Simulation summary

Compound, Space group, System, Functional, Remark, Formation energy [eV]
TaFe₂Pb₃O₉, "P-3m1, no. 164", "neutral O vacancy (V_O) (next to 2 Fe), 30-atom simulation cell, with respect to the elemental phases", r2SCAN, -, 1.64
SrIr₂In₉, "P6/mmm, no. 191", "neutral In vacancy (V_In) (10-fold site), 36-atom simulation cell, with respect to the elemental phases", r2SCAN+D3(BJ)-ATM+SOC, doubtful: it includes the strain energy of another functional's geometry, 1.05
NbMn8Ru3, P3m1, "neutral Ru vacancy (next to 12 Mn, 3 Nb and 1 Ru), 36-atom cell, from the pure elements", PET-OMat-S (machine-learned potential), -, 3.46
BaPdSn, "P2₁3, no. 198", "neutral Sn self-interstitial (Snᵢ), 24-atom simulation cell, with respect to the elemental phases", r2SCAN, -, 1.11
PdCu₂, "I4/mmm, no. 139", "neutral antisite Cu on the Pd sublattice (Cu_Pd), Pd-rich limit, 27-atom supercell", optPBE-vdW, doubtful: it includes the strain energy of another functional's geometry, 0.39
PtCu₂Al₂, "P3m1, no. 156", "neutral antisite Cu on the Al sublattice (Cu_Al) (9-fold site), 30-atom simulation cell, with respect to the elemental phases", r2SCAN-L, doubtful: it includes the strain energy of another functional's geometry, 0.95
Ba3Fe2BiO9, P-3m1, "neutral Ba vacancy (site 1 of 2), 30-atom cell, from the pure elements", HSE06, doubtful: it includes the strain energy of another functional's geometry, 11.73
Cd2Hg3STe4, Cm, "neutral Te vacancy (site 4 of 4), 30-atom cell, from the pure elements", PBEsol, doubtful: it includes the strain energy of another functional's geometry, 1.33
RbScHgBr₆, "P312, no. 149", "neutral H in an interstitial position (Hᵢ), 27-atom simulation cell, with respect to the elemental phases", PBEsol, -, 1.30
Sn₃Ge₃Si, "Cm, no. 8", "neutral H in an interstitial position (Hᵢ), 42-atom simulation cell, with respect to the elemental phases", vdW-DF3-opt1, doubtful: it includes the strain energy of another functional's geometry, 0.75
WMoRu₅Co, "Amm2, no. 38", "neutral Ru vacancy (V_Ru) (site 1 of 3), 32-atom simulation cell, with respect to the elemental phases", r2SCAN+rVV10, -, 3.03
LaSnSe, "I4/mmm, no. 139", "neutral antisite Se on the Sn sublattice (Se_Sn), 30-atom simulation cell, with respect to the elemental phases", HSE06, doubtful: it includes the strain energy of another functional's geometry, -1.35
Ba2Au3Zn4Sn, C222, "neutral Zn-on-Au antisite (4-fold site), 30-atom cell, from the pure elements", r2SCAN+SOC, doubtful: it includes the strain energy of another functional's geometry, 0.59
Zn₄SeTe₃, "P-43m, no. 215", "neutral Te self-interstitial (Teᵢ), 32-atom simulation cell, with respect to the elemental phases", PET-MAD-S 1.6 (machine-learned potential), -, 2.50
WMo₂Se₆, -, "neutral antisite Se on the Mo sublattice (Se_Mo) (site 1 of 2) in a sheet, 27-atom simulation cell, with respect to the elemental phases", WC, doubtful: it includes the strain energy of another functional's geometry, 5.27
Mo₃ReS₇Te, "Pm, no. 6", "neutral S vacancy (V_S) (site 2 of 7), 24-atom simulation cell, with respect to the elemental phases", rVV10, -, 3.29
TaRuRh2, P4/mmm, "neutral Ru-on-Ta antisite, 32-atom cell, from the pure elements", r2SCAN+SOC, doubtful: it includes the strain energy of another functional's geometry, 2.52
Pt5Ni3Si8, Pm, "neutral Si vacancy (site 6 of 8), 32-atom cell, from the pure elements", PBEsol, -, 1.19
terlinguaite (Hg₂OCl), -, "neutral O vacancy (V_O), 32-atom simulation cell, with respect to the elemental phases", r2SCAN+D3(BJ), -, 1.70
Ti₆TaAlC₄, "P-6m2, no. 187", "neutral C vacancy (V_C) (site 2 of 2), 48-atom simulation cell, with respect to the elemental phases", PET-OMAD-S (machine-learned potential), -, 2.06
Mg₂Zn₄S₅Se, "Cm, no. 8", "neutral S vacancy (V_S) (site 5 of 5), 36-atom simulation cell, with respect to the elemental phases", SCAN+rVV10, doubtful: it includes the strain energy of another functional's geometry, 4.35
Sc₇NiBr₁₂, "R-3, no. 148", "neutral Br vacancy (V_Br) (site 2 of 2), 40-atom simulation cell, with respect to the elemental phases", PET-OMat-S (machine-learned potential), -, 3.55
Tl₂PbZrS₄, "C2/c, no. 15", "neutral H in an interstitial position (Hᵢ), 32-atom simulation cell, with respect to the elemental phases", r2SCAN+rVV10, doubtful: it includes the strain energy of another functional's geometry, 1.68
SnPtGe, F-43m, "neutral Ge-on-Sn antisite, 24-atom cell, from the pure elements", AM05, doubtful: it includes the strain energy of another functional's geometry, 0.20